First-principles data

crystal & symmetry & system & functional & strain along the (0001) plane normal [%] \\
\hline
Sn2Ge2SSe3 & R-3m & (0001) biaxial strain, ε = +2.4% & DFT-PBEsol & -2.330 \\
CsHgAs3O6 & R3 & (0001) biaxial strain, ε = -1% & DFT-r2SCAN & 0.362 \\
CsBiRe2O8 & P-3m1 & (0001) biaxial strain, ε = +3% & DFT-r2SCAN & -3.333 \\
W4S5Se3 & P3m1 & (0001) biaxial strain, ε = -1.5% & PBE+D3(BJ) & 0.524 \\
Zr3Si3N8 & R3 & (0001) biaxial strain, ε = -1.5% & DFT-PBEsol & 0.808 \\
Al5PAs4 & R3m & (0001) biaxial strain, ε = -0.5% & DFT-PBEsol & 0.275 \\